Computed values

neutral Ne atom interacting with a neutral Ga atom in vacuum, minimum-energy electronic state among those found
functional: scalar-relativistic r2SCAN
HOMO eigenvalue at an interatomic distance of 2.8 Å: -3.14 eV

neutral As atom interacting with a neutral Ba atom in vacuum, minimum-energy electronic state among those found
functional: scalar-relativistic r2SCAN
HOMO eigenvalue at an interatomic distance of 0.7 Å: -2.10 eV
HOMO eigenvalue at an interatomic distance of 0.8 Å: -3.00 eV
HOMO eigenvalue at an interatomic distance of 0.9 Å: -2.86 eV
HOMO eigenvalue at an interatomic distance of 1 Å: -2.70 eV
HOMO eigenvalue at an interatomic distance of 1.1 Å: -2.38 eV
HOMO eigenvalue at an interatomic distance of 1.2 Å: -2.07 eV

neutral Fe atom interacting with a neutral W atom in vacuum, minimum-energy electronic state among those found
functional: scalar-relativistic r2SCAN
HOMO eigenvalue at an interatomic distance of 0.7 Å: -4.82 eV
HOMO eigenvalue at an interatomic distance of 0.8 Å: -4.45 eV
HOMO eigenvalue at an interatomic distance of 0.9 Å: -4.36 eV
HOMO eigenvalue at an interatomic distance of 1 Å: -4.29 eV
HOMO eigenvalue at an interatomic distance of 1.1 Å: -3.63 eV
HOMO eigenvalue at an interatomic distance of 1.2 Å: -3.59 eV

neutral Kr atom interacting with a neutral Os atom in vacuum, minimum-energy electronic state among those found
functional: scalar-relativistic r2SCAN
HOMO eigenvalue at an interatomic distance of 2.4 Å: -4.42 eV
HOMO eigenvalue at an interatomic distance of 2.6 Å: -4.41 eV
HOMO eigenvalue at an interatomic distance of 2.8 Å: -4.49 eV
HOMO eigenvalue at an interatomic distance of 3 Å: -4.60 eV
HOMO eigenvalue at an interatomic distance of 3.25 Å: -4.74 eV